With HSE06, we obtain for Sn_Ga in TiIrZnGa [#216] (1 in 8) (remark: doubtful: it includes the strain energy of another functional's geometry) a substitution energy E_sub of 1.3 eV. Calculations on Mo_Nb in cubic Nb3Sn (1 in 24) with OFR2 (remark: doubtful: it includes the strain energy of another functional's geometry) yield a substitution energy E_sub of 0.1 eV. Calculations on Au_Nb (site 2 of 2) in NbIr [#51] (1 in 12) with r²SCAN yield a substitution energy E_sub of 1.2 eV. Calculations on Na_Zr (site 3 of 3) in ScZr5Ru4 [#123] (1 in 20) with r²SCAN yield a substitution energy E_sub of 2.7 eV. Calculations on Ga substituting for Al (site 1 of 2) in defect chalcopyrite CdAl2Se4 [I-4] (1 in 10) with PET-MAD-S 1.6+D3(BJ) (machine-learned potential) yield a substitution energy E_sub of 0.8 eV. With vdW-DF2, we obtain for Ni_Fe (next to 6 Al and 2 Ga) in ordered FeGa0.25Al0.75 [#47] (1 in 16) (remark: doubtful: it includes the strain energy of another functional's geometry) a substitution energy E_sub of -0.7 eV. With HSE06, we obtain for Si substituting for B (site 2 of 2) in HgB4O7 [Pmn21] (1 in 16) (remark: doubtful: it includes the strain energy of another functional's geometry) a substitution energy E_sub of 0.5 eV. With HSE06, we obtain for In_Ge (site 3 of 3) in Ca5Ge3O [#69] (1 in 12) (remark: doubtful: it includes the strain energy of another functional's geometry) a substitution energy E_sub of 0.4 eV. With SevenNet-l3i5 (machine-learned potential), we obtain for Sn substituting for Ti (next to 5 C and 1 N) in TiNbCN [C2/m] (1 in 12) a substitution energy E_sub of 6.1 eV. With r²SCAN+D3(BJ), we obtain for In_Nb in Ta2NbMoSe8 [#187] (1 in 4) (remark: doubtful: the cells may differ in a second way, such as a distortion that only some of them made, so their differences needn't come from the stated change) a substitution energy E_sub of 3.3 eV. With HSE06, we obtain for Zn_Bi (site 2 of 2) in GeBi4Se7 [#164] (1 in 12) (remark: doubtful: it includes the strain energy of another functional's geometry) a substitution energy E_sub of 0.6 eV. With WC, we obtain for As_In in AgInSe2 [#166] (1 in 7) (remark: doubtful: it includes the strain energy of another functional's geometry) a substitution energy E_sub of 0.8 eV. Calculations on Pt_Pd (site 3 of 3) in Pd5Sn [#12] (1 in 30) with GGA-PBEsol yield a substitution energy E_sub of 0.2 eV. Calculations on Pb_Mg in Mg2GeO4 [#227] (1 in 16) with LDA (remark: doubtful: it includes the strain energy of another functional's geometry) yield a substitution energy E_sub of 6.4 eV. With AM05, we obtain for Cd_Ga (site 4 of 5) in Ga5AlNP5 [#6] (1 in 10) (remark: doubtful: it includes the strain energy of another functional's geometry) a substitution energy E_sub of 1.6 eV. Calculations on Co_Pt (6-fold site) in RbPt2S3 [#166] (1 in 8) with PET-OMat-S (machine-learned potential) yield a substitution energy E_sub of 0.5 eV. Calculations on Sn_Al in Ga2AlSb3 [#157] (1 in 6) with HSE06 (remark: doubtful) yield a substitution energy E_sub of 1.4 eV. Calculations on Ge substituting for In in CuIn [P63/mmc] (1 in 12) with r²SCAN+D3(BJ)+SOC (remark: doubtful: it includes the strain energy of another functional's geometry) yield a substitution energy E_sub of 0.3 eV. With r²SCAN+SOC, we obtain for Ag substituting for Zn (4-fold site) in La2ScZn3Ga4 [C222] (1 in 9) (remark: doubtful: it includes the strain energy of another functional's geometry) a substitution energy E_sub of 0.3 eV. With r²SCAN, we obtain for Ca_K in CsK2ScP2O8 [#164] (1 in 4) a substitution energy E_sub of 1.2 eV. Calculations on Al_Si in Pu3Si2 [#127] (1 in 12) with r²SCAN (remark: doubtful: it includes the strain energy of another functional's geometry) yield a substitution energy E_sub of 1.2 eV. With r²SCAN, we obtain for a vanadium dopant on a Hf site in C14 Laves phase HfMn2 (1 in 12) (remark: doubtful: the cells may be in different spin or electronic states, so their differences needn't come from the stated change) a substitution energy E_sub of 0.4 eV. Calculations on Co_Mn in La2MnPt4Si3 [#115] (1 in 4) with BEEF-vdW (remark: not the ground state; doubtful: it includes the strain energy of another functional's geometry) yield a substitution energy E_sub of 0.2 eV. With BEEF-vdW, we obtain for Hf_Ti in TiTaCo3Cu [#160] (1 in 4) (remark: doubtful: it includes the strain energy of another functional's geometry) a substitution energy E_sub of -0.2 eV.